Computed values

| Compound | Space group | Case | Functional | Remark | Result |
|---|---|---|---|---|---|
| Si dangling bond with two Si and one O back bonds near the interface of Si(001) with a HfO2/SiO2 stack | - | 0.6 Å into the Si from interface 1, the upper (001) face of Si against SiO2, total charge 0, reaction: Si-H → H in one of that atom's back bonds | r2SCAN | one path at one site in one model; the end is hardly a minimum; only H's modes are counted, with one too many at the saddle; the same calculation in HSE06 missed its lab check | zero-point energy of the transition state minus that of the reactant state, with hydrogen -0.033 eV; ΔZPE of the forward barrier for D -0.023 eV; ΔE_ZPE,rev (H) -0.005 eV; change in reverse barrier height due to zero-point energy, D case -0.003 eV; zero-point vibrational energy (ZPVE) correction to the energy of reaction, with H -0.028 eV; reaction ZPE change, products minus reactants, with D -0.020 eV |
| Co | P63/mmc, hexagonal | brittle cleavage along a (0001) sheet of Li solutes occupying Co lattice sites, Li coverage 4.78 atoms nm⁻² or 1 per 4 primitive 1×1 cells, no net cell charge, cleavage through a 1.98 Å interlayer gap | RPBE on rescaled PBEsol geometries | not checked against measurements | energy per unit cross-sectional area to cleave into two relaxed surfaces 3.27 J/m² |